DFT results

## W2Nb2S5Se3 (P3m1), at 3 GPa
LDA results
calculated band gap: 0.0 eV

## Bi2BaS4 (Cmcm)
r2SCAN results
heat of formation: -1.0 eV/atom

## In9Ir2Sr (P6/mmm), -1.2% biaxial strain in the (11-20) plane
PBEsol results
near-Fermi-level density of states (DOS, window half-width ≈ 0.4 eV): 0.311 states/eV per atom
elastic strain energy: 2.243 meV/atom
⟨σ∥⟩ (tension positive): -1.187 GPa

## Zr2Fe2Cu (C2/c)
PET-OMat-S (machine-learned potential) results
remark: without LO-TO splitting
top zone-centre optical mode: 267 cm^-1

## Pd2Co3Pt2Ni (I-4m2), -1.5% biaxial strain in the (100) plane
EAM (force field) results
volume per atom: 13 Å^3/atom

## Zn2Cd2MgO5 (I-4m2), -1.6% biaxial strain in the (001) plane
PBEsol results
calculated minimum direct band gap: 0.317 eV

## ZrU2 (P6/mmm)
SCAN results
remark: doubtful: it includes the strain energy of another functional's geometry
heat of formation: 0.1 eV/atom

## In3KAs2Se2 (P-4m2)
PET-MAD-S 1.6 (machine-learned potential) results
remark: doubtful: the cell is unstable against strain in DFT
elastic stiffness coefficient c11: 67.70 GPa
elastic stiffness coefficient c12: 12.92 GPa
elastic stiffness coefficient c13: 28.93 GPa
elastic stiffness coefficient c33: 61.18 GPa
elastic stiffness coefficient c44: -21.33 GPa